## Al2 In2 N1 P3 (Pmm2)
r²SCAN results
softest optical mode frequency at q = 0 (negative if unstable): 70.76 cm^-1

## Nowotny–Juza LiZnAs, +2% uniaxial strain along [110]
SevenNet-l3i5 (machine-learned potential) results
E_strained − E_unstrained: 1.752 meV atom⁻¹
stress along the uniaxial loading direction (positive for tension): 1.574 GPa

## F6 Fr3 Sc1 (I4/m)
r²SCAN+D3(BJ) results
remark: doubtful: it includes the strain energy of another functional's geometry
enthalpy of formation: -3.53 eV atom⁻¹

## Hg1 Mg5 S2 Te4 (P3m1)
HSE results
calculated bandgap: 1.54 eV

## Al2AsSb (R3m)
r²SCAN+D3(BJ) results
remark: doubtful: it includes the strain energy of another functional's geometry
enthalpy of formation: -0.38 eV atom⁻¹

## As2 P10 Ru3 (P1)
GGA-PBEsol results
incompressibility: 154 GPa

## ZrSi2 (Cmcm), -3% biaxial strain in the (001) plane
PET-OMat-S (machine-learned potential) results
softest optical mode frequency at q = 0 (negative if unstable): 150.5 cm^-1

## H6 Li1 Na2 Rh1 (P-3m1), +1.6% biaxial strain in the (0001) plane
RS-DDH results
calculated bandgap: 5.51 eV